Calculated properties

* nickel disilicide (space group Fm-3m): PBEsol + defect scattering theory (remark: not checked against measurements; this defect holds the excess only below a site fraction of about 7e-06 at 400 °C; the real crystal may never be dilute in its defects) residual resistivity per at.% of excess Ni (dilute limit, with Si vacancy as the compensating defect) 36.9 μΩ cm
* Al3Ni5 (space group Cmmm), with the a axis shorter than b: RPBE + defect scattering theory (remark: not checked against measurements) residual resistivity per at.% of excess Ni (dilute limit, with Ni on Al's site as the compensating defect, at the 2b Al site) 11.6 μΩ cm, residual resistivity per at.% of excess Al (dilute limit, with Al on Ni's site as the compensating defect, at the 2a Ni site) 22.1 μΩ cm